DFT results

compound  symmetry  system  functional  remark  result  experiment
AuCo2Mn  Pmm2  (110) surface, 6.4 Å slab  GGA-PBE  -  magnetic moment per atom 1.9 μ_B/atom  -
rock-salt ZrN  Fm-3m  S substituting for N, 1 in 16  GGA-PBEsol  -  electronic DOS in a window of about ±0.4 eV centered on the Fermi energy 0.318 states/eV per atom  -
MgSn2O3  P21/m  (010) surface, 6.0 Å film  LAK  -  theoretical minimum direct energy gap 1.975 eV  -
ordered Ge0.5Si0.5O2  Cmmm  (010) surface, 9.2 Å slab  GGA-PBEsol  -  theoretical minimum direct energy gap 2.047 eV  -
HfO2  P42/nmc  (100) surface, 7.1 Å film  HSE06@PBE  -  theoretical minimum direct energy gap 5.593 eV  bulk HfO2 (phase not stated): smallest direct gap 5.9 eV
F6GeK2  P-3  point defect V_{K}^0, 27 atoms per supercell, pure elements as reference  r2SCAN meta-GGA  -  energy of formation 7.9 eV  -
Li2Si  R-3m  Cd substituting for Li (11-fold site), 1 in 16  SCAN  -  energy of substitution 0.3 eV  -
ordered Si0.5Sn0.375Ge0.125  Pm  -  GGA-PBE  -  ΔE_mix vs. Pm SiGe and Pm SiSn -9.951 meV per atom  -
rock-salt HfN  Fm-3m  (001) surface, 9.0 Å film  GGA-PBE  -  electronic DOS in a window of about ±0.2 eV centered on the Fermi energy 0.440 states/eV per atom  -
CoFe  R-3m  -  GGA-PBEsol  doubtful  electronic DOS in a window of about ±0.2 eV centered on the Fermi energy 1.358 states/eV per atom; spin polarisation near the Fermi level -19.04 %  -
CsRbSnBr6  F-43m  -  PET-OMAD-S (machine-learned potential)  -  G_VRH 6.35 GPa; E_Hill 16.07 GPa; elastic stiffness coefficient c11 17.45 GPa; elastic stiffness coefficient c12 8.41 GPa; elastic stiffness coefficient c44 7.97 GPa; maximum phonon frequency at Γ (simulation cell) 208.4 cm⁻¹  -
FeCoNiAl  P4mm  (110) surface, 4.1 Å film  EAM (force field)  -  specific surface energy 1.6 J/m2  -
CdPbTe2  R-3m  (11-20) surface, 9.0 Å slab  DFT-LDA  -  specific surface energy 0.4 J/m2  -
ordered Sn0.25Si0.75  P3m1  (11-20) surface, film thickness: 6.0 Å, termination: H  HSE06 hybrid DFT  -  ionization potential (IP) 5.5 eV  -
ordered PbSe0.8Te0.2  R-3m  (11-20) surface, 8.7 Å slab  GGA-PBEsol  -  specific surface energy 0.4 J/m2  -
O4SnZr  Pmma  -  r2SCAN meta-GGA  -  average volume per atom 21 A^3/atom  -
La2O7Zr2  Fd-3m  -  SCAN  -  theoretical largest energy gap near the Fermi level 4.420 eV; theoretical electronic gap between occupied and empty levels 4.420 eV  -
Ti  Fm-3m  -  GGA-PBE  -  electronic DOS in a window of about ±0.2 eV centered on the Fermi energy 1.720 states/eV per atom; ⟨v_F⟩ 3.376 10⁵ m/s  -
ordered Ga0.75Al0.25N  P-43m  point defect Ga_{Al}^0, 32 atoms per supercell, pure elements as reference  PET-OMat-S (machine-learned potential)  -  energy of formation 1.9 eV  -
CNNb4  P21/m  (010) surface, 7.8 Å slab  GGA-PBEsol  -  electron work function 3.5 eV  -
In2Al3As5  R3m  (11-20) surface, 8.3 Å film  GGA-PBE  -  ionization potential (IP) 5.1 eV  -
Ni2InSb  Pmn21  (100) surface, 3.8 Å film  r2SCAN meta-GGA  -  electronic DOS in a window of about ±0.2 eV centered on the Fermi energy 0.651 states/eV per atom  -
GeSb2SeTe3  -  point defect Te_{Se}^0 in a sheet, 28 atoms per supercell, pure elements as reference  MACE-MPA-0 (machine-learned potential)  -  energy of formation 0.2 eV  -
CuMnSb  I-4m2  point defect V_{Sb}^0, periodic cell with 24 atoms  GGA-PBEsol  -  electronic DOS in a window of about ±0.4 eV centered on the Fermi energy 0.449 states/eV per atom; spin polarisation near the Fermi level -5.91 %; total spin magnetic moment of the cell 0.327 Bohr magnetons; maximum local spin moment 3.881 Bohr magnetons  -